At the HSE06+BSE level, α-quartz silicon(IV) oxide (+1% biaxial strain in the (0001) plane) shows a binding energy of the first direct exciton of 1.248 eV and a 589 nm refractive index with excitonic contributions included of 1.631. Measurements on unstrained SiO2 (quartz, P3121) find a refractive index of 1.55 (rounded). Measurements on unstrained SiO2 (α-quartz, P3121) find an exciton binding energy of 0.6 eV (single crystal, approximate, absorption edge minus first exciton peak).
At the r²SCAN level, YPbO2Cl (space group I4mm) (remark: doubtful) shows a directional harmonic mean hole mass ⟨1/mh*⟩⁻¹ of 1.384 m_e.
According to CHGNet 0.3.0 (machine-learned potential), Si3C (space group P-3m1) (+3% uniaxial strain along [11-20]) (remark: doubtful: it relaxed to a cell whose proportions differ from the given one's by over 8%) has a softest optical mode frequency at q = 0 (negative if unstable) of 38.48 cm⁻¹.
At the MACE-MPA-0 (machine-learned potential) level, LaHgHfP3 (space group P21/m) shows a softest optical mode frequency at q = 0 (negative if unstable) of 29.91 cm⁻¹.
At the LDA level, Al4NP2Sb (space group P3m1) shows a density of states within about 0.2 eV of the Fermi energy of 0.108 states/eV per atom.
According to PBEsol, RbZnP (space group P6_3/mmc) (remark: doubtful) has a static εr of 12.4.
According to N12, SrCaAuSb (space group F-43m) has a calculated minimum vertical band gap of 0.280 eV.
At the TASK level, AsSeBr (space group P2_1/m) shows a me* of 0.58 m_e.
According to PBEsol, NbPt2Cu (space group Pmmm) (on the lattice of WPt2Cu) (remark: without LO-TO splitting) has an ω_max(Γ) of 242 cm⁻¹.
At the PBEsol level, ZrTi3C4 (space group I4/mmm) shows a density of states within about 0.2 eV of the Fermi energy of 0.149 states/eV per atom.
At the PBEsol level, Cs2K2NaLi3Te4 (space group Fmm2) shows a relative permittivity εr (electronic contribution, averaged over directions) of 4.614 and a long-wavelength index of refraction (isotropic average) of 2.148.
According to r²SCAN, Ca2RhNiGe2 (space group P-4m2) has a density of 5.444 g/cc, an average nearest-neighbor distance ⟨dNN⟩ of 2.654 Å, a lattice constant a of 4.169 Å, a c-axis lattice parameter of 6.791 Å and a mean bond length between the Rh site and its 4 nearest neighbours of 2.469 Å.
At the HSE06 level, 4H hexagonal metallic silver (-1% biaxial strain in the (0001) plane) shows a density of states within about 0.2 eV of the Fermi energy of 0.236 states/eV per atom, an average band velocity magnitude at EF of 14.92 10⁵ m/s and a direction-averaged in-plane stress σip (positive for tension) of -1.776 GPa.
According to Stillinger-Weber (force field), Cd3S2Se (space group R3m) has an atomic volume of 25.8 Å³ per atom.
At the rMS-RPBEl level, LaNiPdAs2 (space group I-4m2) (+0.5% biaxial strain in the (110) plane) shows an atomic volume of 18.4 Å³ per atom.
According to PBEsol, RbSc2Br7 (space group Cmmm) has a θD from elastic constants of 212.9 K.
According to PBEsol, Hg2Mg4SeTe5 (space group P3m1) (+1.6% uniaxial strain along [11-20], other dimensions held) has an E_strained − E_unstrained of 1.373 meV/atom and a uniaxial stress σ (positive in tension) of 0.844 GPa.
According to PBEsol, HgCd2S2Se (space group I-4m2) has a formation energy of -0.45 eV/atom.
According to HISS+SOC, TaNbPdNi (space group P4mm) has a calculated bandgap energy of 0.00 eV.
At the PET-MAD-S 1.6 (machine-learned potential) level, Ga4PBi3 (space group R3m) shows a Voigt–Reuss–Hill shear modulus of 27.86 GPa, an aggregate Young's modulus Y (VRH) of 69.89 GPa, an elastic stiffness constant C11 of 86.05 GPa, an elastic stiffness constant C12 of 29.57 GPa, an elastic stiffness constant C13 of 24.05 GPa and an elastic stiffness constant C33 of 99.19 GPa.
According to r²SCAN, ZrScAg2Ga2 (space group C2/m) has a density of 7.388 g/cc, an average nearest-neighbor distance ⟨dNN⟩ of 2.725 Å, an average nearest-neighbor distance around Sc (CN = 14) of 3.074 Å and an average nearest-neighbor distance around Zr (CN = 14) of 3.040 Å.
According to SevenNet-0 (machine-learned potential), Hf6PtAl2 (space group P-62m) (remark: without LO-TO splitting) has an ω_max(Γ) of 228 cm⁻¹.
According to AM05, Ni2AgCuIn2 (space group P3m1) (remark: doubtful: it includes the strain energy of another functional's geometry) has a formation energy of 0.00 eV/atom.
At the PBEsol+SOC level, Sc2Co2MnFeGe4 (space group C222) (remark: not the ground state; doubtful: the result may owe much to the strain of another method's geometry) shows a density of states within about 0.4 eV of the Fermi energy of 0.925 states/eV per atom and a largest atomic spin magnetic moment of 2.620 μB.